Calculated properties

Within PBEsol ΔSCF on r2SCAN+rVV10 geometries, a C atom (bonded to 3 H and Al, and to Hf of the surface) of intact adsorbed AlMe3 on pristine (-111) facet of m-HfO₂ (surface concentration Γ = 0.76 nm⁻²) (remark: not checked against measurements) is found to have a C 1s binding energy shift relative to C bonded to 3 H and Al in gas-phase trimethylaluminum of -0.84 eV.
Within PBEsol ΔSCF on r2SCAN+rVV10 geometries, a C atom (in a molecule with no bond to the surface; bonded to H, 2 C and Hf; one of 10 alike) of intact adsorbed HfCp2Cl2 on α-cristobalite SiO₂(101) slab with single (Q3) silanols at a coverage of 4.9 nm⁻² (surface concentration Γ = 0.61 nm⁻²) (remark: not checked against measurements) is found to have a core-level C 1s binding-energy shift (relative to C bonded to H, 2 C and Hf in gaseous HfCp2Cl2) of -0.05 eV.
A C atom (in a molecule with no bond to the surface; bonded to 3 H and C; one of 3 alike) of intact adsorbed (2,4-dimethylpentadienyl)(ethylcyclopentadienyl)ruthenium on hydroxylated (0001) surface of α-Al₂O₃ with a bridging OH density of 15.3 nm⁻² (surface concentration Γ = 0.73 nm⁻²) was studied in r2SCAN ΔSCF on r2SCAN+rVV10 geometries (remark: not checked against measurements), where its core-level C 1s binding-energy shift (relative to C bonded to 3 H and C in gaseous Ru(EtCp)(dmpd), C-C 1.50 Å) equals -0.66 eV, its initial-state part of the C 1s shift (relative to C bonded to 3 H and C in gaseous Ru(EtCp)(dmpd), C-C 1.50 Å) equals -0.07 eV and its final-state (screening) part of the C 1s shift (relative to C bonded to 3 H and C in gaseous Ru(EtCp)(dmpd), C-C 1.50 Å) equals -0.59 eV.
A C atom (bonded to 2 H, C and P) of intact adsorbed BuPO3H2 on clean Cu(111) surface (surface concentration Γ = 0.67 nm⁻²) was studied in PBEsol ΔSCF on r2SCAN+rVV10 geometries (remark: not checked against measurements), where its core-level C 1s binding-energy shift (relative to C bonded to 2 H, C and P in gaseous BuPO3H2, after adding the adsorbate-free surface's work function) equals -0.94 eV.
Within HSE06 ΔSCF, a C atom (bonded to 2 H at 1.08 to 1.10 Å and 2 Si at 1.94 to 1.98 Å; bonded to the added H; 0.7 Å into the amorphous SiO2 from the interface at the Si face (0001) of 4H-SiC) at interstitial H (charge 0; spin moment 1 μB; 1.1 Å into the amorphous SiO2 from the interface at the Si face (0001) of 4H-SiC) in a stack of nitrided SiO₂ on the (0001) and (000-1) faces of 4H-SiC (remark: atoms' shifts narrowly missed their lab check; one small model of the interface; the mean of any spin-split line) is found to have a C 1s BE shift vs. the same atom without the defect of -0.37 eV.
A C atom (in C2H6Ga; bonded to 3 H and Ga; one of 2 alike) of the adsorbed product of the step O-H* + GaMe3 → O-GaMe2* + CH4 on hydroxylated ZnO(10-10) surface of wurtzite with 3.0 terminal OH, 3.0 bridging OH and 3.0 H₂O molecules per nm² (surface concentration Γ = 0.75 nm⁻²) was studied in r2SCAN ΔSCF on r2SCAN+rVV10 geometries (remark: not checked against measurements; the product may have lower forms), where its C 1s binding energy shift with respect to C bound to 3 H and one Ga in gaseous trimethylgallium equals -1.08 eV, its initial-state contribution to the C 1s core-level shift relative to C bonded to 3 H and Ga in gaseous GaMe3 equals -0.12 eV and its final-state part of the C 1s binding-energy shift vs. C bonded to 3 H and Ga in gas-phase TMGa equals -0.96 eV.
Within r2SCAN ΔSCF on r2SCAN+rVV10 geometries, a C atom (bonded to 3 H and C; one of 2 alike) of intact adsorbed acetylacetone (enol) on bare monoclinic ZrO2(-111) (coverage 0.75 per nm²) (remark: not checked against measurements; at best metastable, as a reacted form is lower) is found to have a core-level shift of C 1s with respect to the C bonded to 3 H and C in gaseous acetylacetone, averaged over 2 such atoms of -1.21 eV, an initial-state part of the C 1s shift (relative to C bonded to 3 H and C in gaseous Hacac, a mean over 2 such atoms) of -0.07 eV and a final-state (screening) part of the C 1s shift (relative to C bonded to 3 H and C in gaseous Hacac, a mean over 2 such atoms) of -1.14 eV.